DFT results

formula & symmetry & system & method & remark & result \\
\hline
LaAlO3 & C2/m & - & r2SCAN & - & magnetization M 0.00 μB per atom \\
PdC & P-1 & - & r2SCAN+rVV10 & the magnetic order is undecided & magnetization M 0.03 μB per atom \\
MnNH·NH3 & P21/c & transition: Néel & HSE06 fit to orders & - & Néel temperature in the mean-field approximation from a fit to HSE06 energies of magnetic configurations 2694 K; Curie-Weiss temperature from HSE06 energy mapping -3778 K; width of the magnon spectrum from mapping HSE06 energies of magnetic orders onto a spin model 277 meV; magnon velocity from HSE06 energy mapping 77.2 km s⁻¹ \\
Gd2TaO5 & Pnma & - & r2SCAN & - & computed electronic band gap 0.37 eV \\
ordered Cd0.5Zn0.5Te & I-42d & - & r2SCAN+rVV10 & - & volumetric mass density 5.77 g/cc; energy above the lowest-energy combination of other phases 4 meV atom⁻¹; E_coh 2.53 eV/atom \\
ordered NiSe0.25S0.75 & P-6m2 & - & r2SCAN & - & computed electronic band gap 0.53 eV \\
Ir2SiO7 & C2/c & - & r2SCAN & - & highest magnetic moment on any atom 0.30 Bohr magnetons; magnetisation μ0M 0.00 T; magnitude of the spin polarisation of the Fermi-level density of states 0.00 %; energy gain of the FM state over the most stable alternative spin configuration -14 meV per magnetic atom \\
NiTh2SnF4 & R3m & - & HSE06 & - & cell volume per atom 15.9 Å^3/atom \\
Nb2ReCoB3 & Cmcm & (130) surface & r2SCAN & - & WF 4.60 eV \\
Gd2MoO5 & C2/m & - & r2SCAN & - & enthalpy of formation -3.16 eV/atom \\
IrO2(NO2)(NO3) & P312 & - & r2SCAN+rVV10 & - & cell volume per atom 12.4 Å^3/atom \\
NiPdAs & P4/nmm & - & r2SCAN & - & enthalpy of formation -0.31 eV/atom \\